Computed values

- Al₅P₃As₂ (R3m, rhombohedral), (112̄0) slab, t_film = 3.9 Å: MACE-MPA-0 (machine-learned potential) surface energy γ 0.68 J m-2
- Pd₂GeSi (Pmc2₁, orthorhombic), (010) slab, t_film = 12.6 Å: DFT (LDA) (remark: doubtful: it includes the strain energy of another functional's geometry) surface energy γ 1.93 J m-2
- CrSn₂ (P6₂22, hexagonal), (0001) slab, t_film = 5.0 Å: PET-OMat-S (machine-learned potential) surface energy γ 0.37 J m-2
- W₃Ge₂Si₄ (C2/m, monoclinic), (010) slab, t_film = 6.8 Å: DFT-PBE (remark: doubtful: it includes the strain energy of another functional's geometry) surface energy γ 2.09 J m-2